{"compound": "In3GaTe2Se2", "space_group": "#156", "system": "+0.8% biaxial strain in the (0001) plane", "method": "DFT-LDA", "strain energy per atom [meV/atom]": 0.908, "mean biaxial stress (tension positive) [GPa]": 0.597}
{"compound": "Lu2Sn2O7", "space_group": "C2/m", "method": "GGA-PBEsol", "hole eff. mass (directional harmonic avg.) [m₀]": 1.966, "arithmetic mean of the Voigt and Reuss shear moduli [GPa]": 36.71, "Young's modulus (Voigt–Reuss–Hill average) [GPa]": 99.68, "polycrystalline Poisson's ratio ν (Hill average)": 0.357, "longitudinal sound speed in the polycrystalline material [km s⁻¹]": 4.920}
{"compound": "CSi9", "space_group": "I-4m2", "method": "GFN1-xTB (tight binding)", "lowest Γ-point phonon frequency excluding acoustic modes (imaginary reported as negative) [cm-1]": 102.5}
{"compound": "SiGe7", "space_group": "#215", "system": "+1.6% biaxial strain in the (111) plane", "method": "Tersoff (force field)", "lowest Γ-point phonon frequency excluding acoustic modes (imaginary reported as negative) [cm-1]": 155.4}
{"compound": "Co2CTe", "space_group": "#31", "method": "GGA-PBE", "E_form [eV atom⁻¹]": 0.3}
{"compound": "Ag6Al5GaO12", "space_group": "#162", "system": "on the lattice of Ag6Al5InO12", "method": "GGA-PBEsol", "⟨d_NN⟩ [Å]": 1.984, "mean distance d_avg of the 6 nearest atoms from the Ga site [Å]": 2.007}
{"compound": "VNbC2", "space_group": "#187", "method": "GGA-PBE", "density of states N(E) averaged over approximately E_F ± 0.2 eV [states/eV per atom]": 0.534, "average Fermi velocity [10⁵ m/s]": 4.000}
{"compound": "Ta4Al3Ru", "space_group": "#229", "method": "PET-OMat-S (machine-learned potential)", "lowest Γ-point phonon frequency excluding acoustic modes (imaginary reported as negative) [cm-1]": -123.2}
{"compound": "TaCrN2", "space_group": "#187", "system": "at 6 GPa", "method": "r²SCAN", "density of states N(E) averaged over approximately E_F ± 0.2 eV [states/eV per atom]": 0.550, "average Fermi velocity [10⁵ m/s]": 1.888, "spin polarization P close to the Fermi level [%]": 85.74, "highest spin moment of any atom [Bohr magnetons]": 1.079}
{"compound": "ZnAl2", "space_group": "#140", "method": "DFT-LDA", "density of states N(E) averaged over approximately E_F ± 0.2 eV [states/eV per atom]": 0.355}
{"compound": "TaNbCN", "space_group": "#174", "method": "r²SCAN", "calculated E_gap [eV]": 0.0}
{"compound": "AuBiSn2O6", "space_group": "Pmm2", "method": "PBE0@PBE", "calculated E_gap [eV]": 2.0}
{"compound": "BGaAl2Sb4", "space_group": "#8", "method": "r²SCAN", "remark": "doubtful: the gap is so narrow that the bands may be inverted", "average electron effective mass [m₀]": 0.22}
{"compound": "CSi2O6", "space_group": "#5", "method": "GGA-PBEsol", "polycrystalline transverse sound velocity [km s⁻¹]": 4.598, "Debye temperature (elastic) [K]": 692.5}
{"compound": "In2Ga2SSe3", "system": "freestanding sheet, +0.75% biaxial strain in its plane", "method": "RPBE", "remark": "doubtful", "CBM depth below vacuum [eV]": 3.8}
{"compound": "WC-type niobium mononitride", "system": "+2.25% biaxial strain in the (0001) plane, other dimensions held", "method": "GGA-PBEsol", "density of states N(E) averaged over approximately E_F ± 0.2 eV [states/eV per atom]": 0.131, "strain energy per atom [meV/atom]": 25.80, "mean biaxial stress (tension positive) [GPa]": 16.69}
{"compound": "aluminium antimonide", "space_group": "#63", "method": "PET-MAD-S 1.6 (machine-learned potential)", "energy relative to zinc blende [meV/atom]": 272.6}
{"compound": "ScIn2GaO6", "space_group": "#146", "system": "-1.2% biaxial strain in the (0001) plane", "method": "r2SCAN+D3(BJ)", "calculated min. direct gap [eV]": 3.363}
{"compound": "Au2Cu", "space_group": "#164", "system": "+1.5% biaxial strain in the (0001) plane", "method": "SevenNet-l3i5 (machine-learned potential)", "strain energy per atom [meV/atom]": 3.033, "mean biaxial stress (tension positive) [GPa]": 1.955}
{"compound": "TiTa2NbN4", "space_group": "R3m", "system": "at 4 GPa", "method": "GGA-PBE", "density of states N(E) averaged over approximately E_F ± 0.2 eV [states/eV per atom]": 0.435}
{"compound": "SnGe", "space_group": "#51", "method": "GGA-PBEsol", "mean atomic volume [Å3/atom]": 29}
{"compound": "Ag2Cl3", "space_group": "R-3c", "method": "GGA-PBEsol", "density of states N(E) averaged over approximately E_F ± 0.2 eV [states/eV per atom]": 1.111}
{"compound": "Ba2TiSnO6", "space_group": "#123", "system": "-1.2% uniaxial strain along [001]", "method": "HSEsol", "calculated min. direct gap [eV]": 3.409}
{"compound": "PtNi7Si8", "space_group": "#8", "system": "at 2.5 GPa", "method": "GGA-PBE", "a-axis length [Å]": 11.33, "b-axis lattice constant [Å]": 6.711, "cell length c [Å]": 5.244, "density [g/cm³]": 6.918, "⟨d_NN⟩ [Å]": 2.295, "minimum first-shell coordination distance d_min of Si [Å]": 2.265}